compound  space group  system  measured  functional  remark  result
C1 S1 Ti3  Cmcm, #63  -  -  DFT-r2SCAN  -  lowest volume plasmon energy E_p 11.78 eV; width of the photon-energy range with hyperbolic dispersion 0.00 eV
N2 Sc1 Ti2  Immm, #71  neutral scandium vacancy, Sc-rich  -  DFT-r2SCAN  -  E_f (unrelaxed) 4.86 eV
Au1 Ga2 Sr8  Cm, #8  197Au Mössbauer spectroscopy  -  DFT-r2SCAN  -  QS(Au) 2.23 mm/s; electric field gradient (EFG) V_zz at gold nuclei 18.2 ×10²¹ V/m²; asymmetry parameter η of the Au EFG tensor 1
Sr4ZrN4  P-1  -  -  r2SCAN with spin–orbit coupling  The undoped crystal's own electrons and holes change the coefficient by 10 μV/K or more up to 10¹⁸ per cm³ at 900 K, and the second set's often at heavier doping and lower temperature too. Those values hang on the gap, and on giving electrons and holes the same relaxation time. r2SCAN usually makes a gap too narrow. HSE06 gives these bands a gap of 1.76 eV  Seebeck coefficient along the most conductive principal axis at 600 K without doping -863 μV/K; thermoelectric power of the undoped crystal along its second-best conducting axis at 600 K -856 μV/K; intrinsic thermopower along the third most conductive direction at 600 K -837 μV/K
Co1 O7 P2  P2₁, #4  -  -  r2SCAN+U  -  stiffness coefficient c44 83.8 GPa; stiffness coefficient c55 44.3 GPa; stiffness coefficient c66 68.5 GPa; stiffness coefficient c15 -18.8 GPa; stiffness coefficient c25 -28.3 GPa; stiffness coefficient c35 -13.8 GPa
B3 La1 O6  C2/c, #15  boron self-interstitial  -  r2SCAN with HSE06 band edges  further charges may be stable  trap level E_t − E_v (+1/+3) 3.20 eV; trap depth E_c − E_t (+1/+3) 4.19 eV
Ba4 Ga2 Zn3  C2/m, #12  -  -  DFT-r2SCAN  -  resistivity–mean free path product along the worst axis 88.9 ×10⁻¹⁶ Ω m²
Ni1 Pt8 W2  C2/m, #12  -  -  r2SCAN with spin–orbit coupling  -  magnetocrystalline anisotropy constant 0.67 MJ/m³; E_MAE 0.69 meV per magnetic atom
As4 Ba4 Mn1  P4₂/nmc, #137  -  -  r2SCAN with spin–orbit coupling  -  μ_orb of Mn (spins ∥ c) 0.023 Bohr magnetons; μ_orb of As (spins ∥ c) 0.018 Bohr magnetons; m_orb(Mn) for M ∥ a 0.015 Bohr magnetons; m_orb(As) for M ∥ a 0.010 Bohr magnetons
Au1 O3 Y1  Pbcm, #57  197Au Mössbauer spectroscopy  -  DFT-r2SCAN  -  QS(Au) 2.26 mm/s; electric field gradient (EFG) V_zz at gold nuclei 21.3 ×10²¹ V/m²; asymmetry parameter η of the Au EFG tensor 0.02
orthorhombic Sc₂W₃O₁₂  -  fluorine dopant on an oxygen site, site 8d at 0.17 0.36 0.2  -  r2SCAN with HSE06 band edges  -  trap depth E_c − E_t (-1/0) 0.33 eV
Al2 Mg1 Mn1 Rh4  P4/mmm, #123  -  -  r2SCAN with spin–orbit coupling  -  Mn orbital moment for magnetization along the b axis 0.022 Bohr magnetons; μ_orb of Mn (spins ∥ c) 0.021 Bohr magnetons
MgCu2  Fd-3m  -  Debye temperature = 336 K (C15, from elastic constants)  optB86b-vdW  -  longitudinal sound speed 5.01 km s⁻¹; v_T 2.56 km s⁻¹; Debye characteristic temperature 351 K
Ag1 In1 S1 Te1  Cc, #9  -  -  r2SCAN+rVV10 and r2SCAN  -  polaronic hole mass 0.38 m_0
C₃₈H₂₀N₄O₂  P-1, #2  -  -  r2SCAN+rVV10 shifted to the HSE06 gap  -  refractive index at 589 nm 1.56
Rh2O3(II)-type Ga₂O₃  -  chromium dopant on a gallium site, in the growth that favours it most  -  r2SCAN with HSE06 band edges  -  formation energy ΔE_f with the Fermi level at the center of the bandgap 0.17 eV
Br5 Cu2 Li2  P-1, #2  -  -  r2SCAN+rVV10 shifted to the HSE06 gap  -  refractive index at 589 nm 1.24
Au1 Cs1 S1 Se2  C2/c, #15  -  -  r2SCAN+rVV10  -  electric field gradient (EFG) V_zz at gold nuclei -48.6 ×10²¹ V/m²; asymmetry parameter η of the Au EFG tensor 0.07
Bi1 Cr1 Pd14  P4/mmm, #123  -  -  r2SCAN with spin–orbit coupling  -  magnetocrystalline anisotropy constant 0.36 MJ/m³; E_MAE 0.56 meV per magnetic atom
Nb2 O15 P4  P2₁, #4  molybdenum dopant on a niobium site, site 2a at 0.22 0.98 0.9, in the growth that favours it most  -  r2SCAN with HSE06 band edges  Its formation energy is below zero at every Fermi level, so either the crystal takes up this defect in bulk, or a competing phase that would limit it isn't listed  charge-state +1 formation energy (E_F at the VB maximum) -2.93 eV; charge-state 0 formation energy (E_F at the VB maximum) -0.16 eV; charge-state -1 formation energy (E_F at the VB maximum) 5.07 eV
Ni1 O12 P4 Zn1  C2/c, #15  at 600 K  -  r2SCAN+U  -  median mean free path Λ of thermal energy carriers 7.0 nm; median group velocity v_g of the heat carriers 3.0 km s⁻¹; median relaxation time τ of the heat carriers 2.2 ps
Sr(111) in contact with Al-terminated AlB₂(0001)  -  -  -  r2SCAN+rVV10  this method failed its lab check  adhesion energy W_ad (capped at twice the metal's surface energy) 0.98 J m⁻²
Al₀.₈Mg₀.₂O₁.₄ on top of GaN  -  -  -  DFT-r2SCAN  a learned potential made the glass  ρ (insulator) 2.905 g/cc; relative permittivity of the insulating film at optical frequencies 2.667
Ag1 Al1 Ca1 F6  P-31c, #163  p-type conduction  -  r2SCAN with spin–orbit coupling  The holes are so heavy that they may hop rather than move in bands, which the calculation assumes  maximum power factor per unit relaxation time (PF/τ) at 300 K 13 ×10¹⁰ W/(m K² s)
tetragonal NbAs(001)/cubic Cu₃TaSe₄(100) Schottky contact  -  -  -  r2SCAN+rVV10 with HSE06 band edges  this method failed a lab check: a barrier's change between two metals on one substrate  electron barrier height 0.65 eV; hole barrier height 1.75 eV
Ga2 S1 Te3 Zn1  P1, #1  -  -  r2SCAN+rVV10  -  rms atomic displacement of zinc per Cartesian direction at 0 K 0.050 angstrom; rms atomic displacement of gallium per Cartesian direction at 0 K 0.045 angstrom; rms atomic displacement of tellurium per Cartesian direction at 0 K 0.040 angstrom; rms atomic displacement of sulfur per Cartesian direction at 0 K 0.053 angstrom
Bi1 F5  I4/m, #87  zirconium dopant on a bismuth site, in equilibrium with the phases into which the crystal would decompose  -  r2SCAN+rVV10 with HSE06 band edges  -  formation energy ΔE_f with the Fermi level at the center of the bandgap 1.99 eV
chalcopyrite ZnSnP₂  I-42d, #122  -  formation enthalpy = -86.6 kJ/mol, or -0.224 eV/atom  MS2  -  formation enthalpy -0.2 eV per atom
LiSc3Cl8  R-3m  -  -  DFT-HSE06  -  largest unsigned sphere-projected magnetic moment among scandium sites 0.53 Bohr magnetons
Lu3 Os4 Si13  Pm-3n, #223  -  -  DFT-r2SCAN  -  size of the Os NMR quadrupolar coupling C_Q 63.6 MHz; highest-frequency Os NQR line 31.8 MHz
O6 Rh1 Sb1 Sr1  P312, #149  -  -  r2SCAN with spin–orbit coupling  -  μ_orb of Rh (spins ∥ c) 0.028 Bohr magnetons; orbital magnetic moment of oxygen with spins along [1 −1 0] 0.008 Bohr magnetons
monoclinic ZrO₂  P2₁/c, #14  complex formed by a silicon dopant on a zirconium site and a germanium dopant on a zirconium site  -  DFT-HSE06  some electrons of Ge_Zr–Si_Zr(-4) may be the host's own; some electrons of Si_Zr(-2) may be the host's own; a level of Ge_Zr–Si_Zr may be missing  pairing energy for E_F at the CBM (positive if bound) -0.28 eV